## Aurivillius-phase SrBi2Ta2O9 in Cmc21, No. 36, Fe substitutional on Bi (FeBi)
DFT (r2SCAN) results
remark: this charge state isn't settled
distance from the Fe atom to its nearest neighbour, O (charge +5): 1.73 Å
displacement of the Fe atom from the lattice site (charge +5): 0.74 Å
distance from the Fe atom to its nearest neighbour, O (charge +4): 1.78 Å
displacement of the Fe atom from the lattice site (charge +4): 0.67 Å
distance from the Fe atom to its nearest neighbour, O (charge 0): 1.87 Å
displacement of the Fe atom from the lattice site (charge 0): 0.54 Å

## Pb2ZrTiO6 in R3m, No. 160, Fe substitutional on Zr (FeZr)
hybrid DFT (HSE06) results
distance from the Fe atom to its nearest neighbour, O (charge -3): 1.97 Å
displacement of the Fe atom from the lattice site (charge -3): 0.04 Å
distance from the Fe atom to its nearest neighbour, O (charge -4): 2.02 Å
displacement of the Fe atom from the lattice site (charge -4): 0.13 Å